Simulation summary

According to PBEsol, a substitutional Mn impurity at the Co site (next to 4 Co and 4 Ir) in intermetallic IrCo2Ga in No. 216 (Mn doping level: 12.5%) has a density of states within about 0.4 eV of the Fermi level of 0.945 states/eV per atom, a spin polarisation near the Fermi level of -45.82 %, a net spin moment of the cell of 14.63 μB and a largest spin moment on one atom of 3.121 μB.
According to r2SCAN+D3(BJ), a (100)-oriented surface of strontium lanthanum selenide (SrLa4Se5) in No. 139 (8.5 Å thick film) has a density of states within about 0.2 eV of the Fermi level of 0.557 states/eV per atom.
According to r2SCAN+SOC, the (100) surface of NbWMo2 in Immm (11.1 Å film) has a surface energy of 3.66 J/m².
At the LDA level, intermetallic Ga8Al3(100) in No. 12 (4.3 Å thick film) (remark: doubtful) shows a work function of 4.59 eV.
At the r²SCAN level, a substitutional Ca impurity at the K site in potassium niobium oxide (KNbO3) in No. 99 (Ca doping level: 25%) (remark: doubtful) shows a net spin moment of the cell of 0.256 μB and a largest spin moment on one atom of 0.055 μB.
At the r²SCAN level, a neutral Sc vacancy (14-fold site) in YSc4Ir5 in P4/mmm (40-atom cell) shows a mean outward shift of the defect site's first shell of neighbours of -0.037 Å and a largest shift of a host atom of 0.153 Å.
At the r²SCAN level, CdCa3O2S2 in No. 25 shows a formation energy of -2.32 eV per atom.
According to HSE06, a substitutional Li impurity at the Ta site in hexagonal Ta2N in No. 162 (1 of 18 replaced) has a density of states within about 0.4 eV of the Fermi level of 0.240 states/eV per atom.
According to r2SCAN+D3(BJ), neutral interstitial H in dolomite-type CaB2SnO6 (40-atom supercell) (remark: doubtful: the result may have an error that comes from the set-up or the analysis) has a largest spin moment on one atom of 0.135 μB.
According to HSE06, indium gallium aluminum phosphide (In3GaAl2P6) in No. 21 has a volume of 22.9 Å³ per atom.
At the r²SCAN level, intermetallic Mo2MnCr2Fe in No. 12 shows a density of 9.076 g/cm³, a mean distance to the nearest neighbour of 2.463 Å, a mean distance from Cr to its 6 nearest neighbours of 2.345 Å and a mean distance from Mn to its 6 nearest neighbours of 2.367 Å.
According to r²SCAN, a (100)-oriented surface of gold copper tin antimonide (Au2Cu2SnSb) in No. 107 (4.2 Å thick film) (remark: doubtful) has a density of states within about 0.2 eV of the Fermi level of 0.217 states/eV per atom.
At the r²SCAN level, a (110)-oriented surface of tantalum molybdenum nitride (TaMoN) in No. 129 (8.7 Å thick film) shows a work function of 3.75 eV.
At the PBEsol level, a (010)-oriented surface of indium germanide (In5Ge) in No. 65 (8.2 Å thick film) shows a calculated band gap of 0.00 eV.
At the PBEsol level, Ba3LaTe4 in Cmmm shows a density of states within about 0.4 eV of the Fermi level of 0.373 states/eV per atom.
According to r²SCAN, the (11-20) surface of LaIrNi2 in R3m (6.3 Å film) has a density of states within about 0.2 eV of the Fermi level of 0.901 states/eV per atom.
At the HSE06 level, a neutral missing C atom in titanium gold carbide (Ti3AuC) in No. 221 (40-atom supercell) shows a density of states within about 0.4 eV of the Fermi level of 0.384 states/eV per atom.
According to PBEsol, silver palladium cobalt fluoride (Ag2PdCoF6) in No. 2 (remark: without LO-TO splitting) has a highest zone-center phonon of 523 cm⁻¹.
According to rMS-RPBEl, a substitutional Tl impurity at the In site in indium copper manganese sulfide (In2CuMnS4) in No. 121 (1 of 8 replaced) has a largest spin moment on one atom of 4.288 μB.
According to HSEsol, intermetallic TiTa6Nb2 in No. 164 has a density of states within about 0.2 eV of the Fermi level of 1.103 states/eV per atom.
According to AM05, a substitutional Ni impurity at the Pt site (11-fold site) in platinum silicide (Pt2Si) in No. 157 (1 of 18 replaced) has a density of states within about 0.4 eV of the Fermi level of 0.215 states/eV per atom.
At the PBEsol level, intermetallic HfAg4Au4 in No. 8 shows a calculated band gap of 0.00 eV.
According to HSE06, a (110)-oriented surface of indium gallium antimonide (InGa2Sb3) in No. 36 (8.6 Å thick film) has a calculated band gap of 1.49 eV.
At the SOGGA level, intermetallic Pd3Ag(0001) in No. 194 (4.6 Å thick film) shows a work function of 5.14 eV.